Calculated properties

Calculations on orthorhombic Pca2_1 HfO2 with La and Al on 3.12% and 3.12% of the cation sites and compensating V_O on 1.56% of the O sites (zero pressure, single Hf30LaAlO63 SQS realization, lowest switching path found with all atoms free to move independently, 32 f.u.) with HSE06 on r2SCAN+rVV10 geometries yield a calculated E_g (at the transition state) of 5.52 eV.
With r2SCAN+rVV10, we obtain for the reaction PH2* → PH* + H* (decomposition of an adsorbed fragment; the group's H moves to a surface Si atom that is two bonds from its site, and its P atom bonds to a surface Si atom that is two bonds from its site) at the two atoms of one dimer (Si-PH2 and Si-H) on Si(001)-(2×1) with no spectator adsorbates around the reaction site (2.36 nm² slab cell) (remark: a bare dimer is flat rather than buckled in some state; its electronic state is in doubt) a r(H-Si), bond formed, in the product geometry of 1.49 Å and a r(P-Si), bond formed, in the product geometry of 2.39 Å.
Calculations on the reaction [C4H12NSi]* + Ru(acac)2(CO)2 → [C4H12NSi]Ru(acac)2(CO)* + CO (Ru(acac)2(CO)2 = bis(acetylacetonato)dicarbonylruthenium) at a full inhibitor layer of bis(dimethylamino)dimethylsilane (bound by SiMe2(NMe2)2 + H* → SiC4H12N* + C2H7N; 0.7 per nm²) on methylated amorphous SiO2 (a model of SiOCH), with 2.8 Si-CH3 and 1.4 OH per nm² (1.45 nm² cell) with HSE06-D3(BJ)//r2SCAN+rVV10 (remark: not checked against measurements; one patch of a glass that a learned potential made; the slab may have a lower form) yield an apparent barrier (transition state vs. separated reactants) of 1.45 eV, an energy barrier with respect to the adsorbed state of 2.35 eV, a ΔE_rxn (separated reactants → adsorbed products) of 0.21 eV and a ΔE_r for non-interacting reactants going to non-interacting products of 0.36 eV.
With r2SCAN+rVV10, we obtain for lone bismuth adatom on suspended monolayer 1H-MoS2 with one Mo and three of its coordinating S atoms missing, cut from the upper surface (adatom arriving from the upper side, at its relaxed position) (remark: this method missed its lab check) a vertical displacement from the sheet midplane, upward positive of 1.88 Å.